compound & space group & system & functional & result \\
\hline
TaSn$_{2}$S$_{3}$Se$_{3}$ & Cm & - & r2SCAN+D3(BJ) & Se–neighbour distance averaged over the 3 closest atoms 2.672 angstrom \\
Y$_{2}$PdGa & Fm$\bar{3}$m & (110) face, 9.9 Å thick & HSE & theoretical band gap 0.0 eV \\